Computed values

A tungsten dopant on an aluminum site (W_Al) in AlN (charge -1, spin 2, about Cs symmetry, nucleus: Al with 4 N at 1.85 to 1.90 Å, 3.17 Å from the atom with the most spin, mean of 2 alike) was studied in HSE (remark: sensitive to the k-mesh; the isotropic part lacks core polarization), where its aluminum-27 A-tensor principal value closest to zero equals 7.15 MHz, its intermediate-magnitude principal value of the ²⁷Al hyperfine tensor equals 7.50 MHz and its principal ²⁷Al hyperfine coupling of largest magnitude equals 9.06 MHz.

Within HSE, a rhenium dopant on an aluminum site (Re_Al) in sapphire (Al2O3) (charge +1, spin 3/2, about C3 symmetry, nucleus: Al with 6 O at 1.84 to 1.99 Å, 3.56 Å from the atom with the most spin, mean of 3 alike) (remark: the isotropic part lacks core polarization) is found to have an aluminum-27 A-tensor principal value closest to zero of 3.70 MHz, an intermediate-magnitude principal value of the ²⁷Al hyperfine tensor of 3.78 MHz and a principal ²⁷Al hyperfine coupling of largest magnitude of 5.97 MHz.